Simulation summary

HCOOH adsorbed on Si(100)-(2×1), with one Cl on each dimer atom, coverage 0.85 per nm², intact by r2SCAN+rVV10 (remark: at best metastable, as a reacted form is lower in r2SCAN+rVV10) -> shortest adsorbate-surface H(ads)···Cl(surf) contact (non-bonded) 2.73 angstrom, largest adsorption-induced change in O-H bond length 0.003 angstrom, largest adsorption-induced change in C-O bond length -0.003 angstrom, largest adsorption-induced change in C-H bond length 0.001 angstrom
iPrOH adsorbed on Ge(100)-(2×1), with one Cl on each dimer atom, molecular adsorption, coverage 0.78 nm⁻² by r2SCAN+rVV10 -> shortest adsorbate-surface H(ads)···Cl(surf) contact (non-bonded) 2.62 angstrom, largest adsorption-induced change in C-O bond length 0.018 angstrom
SiH2(NEt2)2 adsorbed on Si0.5Ge0.5(100)-(2×1), with one Cl on each dimer atom, molecular adsorption, coverage 0.41 nm⁻² by r2SCAN+rVV10 (remark: one random arrangement of the alloy) -> shortest adsorbate-surface H(ads)···Cl(surf) contact (non-bonded) 2.81 angstrom